First-principles data

optB88-vdW predicts that tetragonal Hf4CoP in No. 124 (-2.25% axial strain along [001] at fixed cross-section) has a density of states within about 0.4 eV of the Fermi level of 0.881 states/eV per atom.
HSE06 predicts that tetragonal ZnAc2O4 in No. 139 (under biaxial strain of +1% in the (001) plane) has a calculated band gap of 2.6 eV.
r²SCAN predicts that Sr2RuFeO6 in C2/m (+1% uniaxial strain along [100], other dimensions held) (remark: doubtful: two programs disagree under PBEsol) has a largest spin moment on one atom of 3.998 μB and an energy relative to the unstrained cell of 1.088 meV/atom.
r²SCAN gives orthorhombic NbPd2 in No. 71 a volume of 16 Å³/atom.
LDA gives orthorhombic MnCo2B4 in No. 71 a volume of 7 Å³/atom.
rev-vdW-DF2 gives Si2S3Se in P1 (P1 order) an energy relative to the Cm order of -0.011 meV/atom.
rVV10 predicts that monoclinic C3H3BrN2S3 in No. 11 (under biaxial strain of -1% in the (001) plane) (remark: doubtful) has a mean electron effective mass of 3.66 m_e.
r²SCAN gives Mg7Zn in P-6m2 (+0.5% uniaxial strain along [1-100]) (remark: doubtful) a density of states within about 0.2 eV of the Fermi level of 0.285 states/eV per atom.
MS2 predicts that orthorhombic RbGeCl3 in No. 31 (remark: doubtful: it includes the strain energy of another functional's geometry) has an energy relative to the R-3 structure of 34.98 meV/atom.
SOGGA gives cubic Co2MnGa in No. 221 (remark: doubtful: the result may owe much to the strain of another method's geometry) a density of states within about 0.4 eV of the Fermi level of 0.833 states/eV per atom.
B3LYP predicts that rhombohedral LiScO2 in No. 166 has a calculated band gap of 5.8 eV.
r²SCAN predicts that V6PdPt in Pm-3 has a density of 9.190 g/cm³, a mean distance to the nearest neighbour of 2.461 Å, a lattice constant a of 4.787 Å and a mean distance from the V site to its 14 nearest neighbours of 2.782 Å.